Computed values

| crystal | space group | case | method | calculated band gap [eV] |
|---|---|---|---|---|
| PtHfSi | F-43m, no. 216 | (111) biaxial strain, ε = +1.5% | GW (G0W0@PBE) | 1.47 |